Computed values

According to hybrid DFT (HSE06), tantalum occupying one molybdenum site in a single layer of 2H-MoS2 in vacuum with both in-plane lattice constants reduced by 2% (remark: such sites, shapes and spins missed their lab check) has a d_min(Ta–S) in charge state -1 of 2.42 Å and a Bader (QTAIM) charge of the Ta atom, q = -1 of 1.84 e.